LiGeF$_3$ (R3m)
functional: PET-MAD-S 1.6 (machine-learned potential)
volume: 13 Å³/atom

Sr$_2$Mg$_2$Ag$_4$Al$_3$In (Cm)
functional: HSE06 hybrid DFT
volume: 23 Å³/atom

YPd2Al3 (P6/mmm)
functional: r2SCAN+SOC
volume: 17 Å³/atom

SiGe (P$\bar{4}$m2), +2% uniaxial strain parallel to [100]
functional: Tersoff (force field)
volume: 22 Å³/atom

monoclinic Bi2 S1 Sb2 Se1 Te4 (Cm, no. 8), +2% axial strain in the [001] direction
functional: rVV10
volume: 33 Å³/atom

Ga2AsSb (Cm), +1.5% uniaxial strain along [100]
functional: r2SCAN+D4
volume: 26 Å³/atom

Li2InYSe4 (P2/m)
functional: WC
volume: 22 Å³/atom

AcSeCl (F-43m)
functional: r2SCAN meta-GGA
volume: 32 Å³/atom

Ga$_5$N$_2$As$_3$ (R3m)
functional: SOGGA
volume: 18 Å³/atom

Mg$_2$PbSiSb$_4$ (I$\bar{4}$), (001)-plane biaxial strain: +1.6%
functional: HSE06 hybrid DFT
volume: 33 Å³/atom

Li$_2$NbAsO$_6$ (R$\bar{3}$)
functional: optPBE-vdW
volume: 10 Å³/atom

AlB$_6$N$_4$P$_3$ (R3m), (0001)-plane biaxial strain: +1.5%
functional: HSE06 hybrid DFT
volume: 9 Å³/atom

ZnSnSSe (R$\bar{3}$m)
functional: HSE06 hybrid DFT
volume: 22 Å³/atom

cesium hexafluoroaurate (CsAuF$_6$) (R$\bar{3}$m), (0001)-plane biaxial strain: +1%
functional: PBE0-1/3+SOC
volume: 20 Å³/atom

FrFeF$_6$ (R$\bar{3}$m)
functional: r2SCAN meta-GGA
remark: doubtful: two programs disagree under PBEsol
volume: 18 Å³/atom

Sc4Ir3 (R-3m)
functional: r2SCAN meta-GGA
volume: 19 Å³/atom